Crystal; Space group; System; Theory; Remark; Result
CoPt3Si4; Pm; neutral Si vacancy (next to 1 Co and 5 Pt), 32-atom cell; DFT (PBE); -; "mean outward shift of the defect site's first shell of neighbours 0.038 Å; largest shift of a host atom 0.187 Å"
triclinic In₂Al₂P₃As; P1, no. 1; neutral aluminum vacancy (VAl) (next to 4 P), 32-atom supercell, +0.5% in-plane biaxial strain, (001)-oriented in the ordered crystal's frame; DFT (PBEsol); -; "mean outward shift of the defect site's first shell of neighbours -0.149 Å; largest shift of a host atom 0.322 Å"
tetragonal ordered Ge₂.₅Si₀.₅N₄; I4̄, no. 82; neutral nitrogen vacancy (VN) (next to 2 Ge and 1 Si), 28-atom simulation cell; DFT (PBE); -; "mean outward shift of the defect site's first shell of neighbours -0.042 Å; largest shift of a host atom 0.173 Å"
W3Mo; P2/m; neutral Mo vacancy, 32-atom cell; DFT (PBEsol); -; "mean outward shift of the defect site's first shell of neighbours -0.016 Å; largest shift of a host atom 0.030 Å"
monoclinic ordered Hf₀.₈Zr₀.₂N; Cm, no. 8; neutral hafnium vacancy (VHf) (site 3 of 4), 30-atom simulation cell; DFT (PBEsol); -; "mean outward shift of the defect site's first shell of neighbours 0.250 Å; largest shift of a host atom 0.268 Å"
orthorhombic ordered Si₀.₅Ge₀.₅; Pmm2, no. 25; neutral germanium vacancy (VGe) (next to 1 Ge and 3 Si), 32-atom simulation cell; DFT (PBE); -; "mean outward shift of the defect site's first shell of neighbours -0.313 Å; largest shift of a host atom 0.468 Å"
monoclinic zinc metasilicate; Cm, no. 8; neutral silicon vacancy (VSi) (4-fold site), 30-atom simulation cell; DFT (PBEsol); -; "mean outward shift of the defect site's first shell of neighbours 0.377 Å; largest shift of a host atom 0.641 Å"
rhombohedral ordered Ge₁.₅Si₁.₅N₄; R3̄m, no. 166; neutral germanium vacancy (VGe) (4-fold site), 28-atom simulation cell; DFT (PBE); -; "mean outward shift of the defect site's first shell of neighbours 0.169 Å; largest shift of a host atom 0.191 Å"
hexagonal Zr₆PtGa₂; P6̄2m, no. 189; neutral antisite platinum on the gallium sublattice (PtGa), 27-atom simulation cell; DFT (PBE); -; "mean outward shift of the defect site's first shell of neighbours -0.048 Å; largest shift of a host atom 0.139 Å"
monoclinic GaAl₂BAs₄; Pm, no. 6; neutral arsenic vacancy (VAs) (site 2 of 4), 32-atom simulation cell; r2SCAN meta-GGA; doubtful: the result may have an error that comes from the set-up or the analysis; mean outward shift of the defect site's first shell of neighbours 0.400 Å
rhombohedral CoNiSi₄; R3̄m, no. 166; neutral silicon vacancy (VSi) (4-fold site), 24-atom simulation cell; DFT (PBE); -; "mean outward shift of the defect site's first shell of neighbours 0.022 Å; largest shift of a host atom 0.071 Å"
WMoSe2S2; P3m1; neutral Se vacancy (site 3 of 4), 36-atom cell; r2SCAN+rVV10; -; "mean outward shift of the defect site's first shell of neighbours -0.036 Å; largest shift of a host atom 0.037 Å"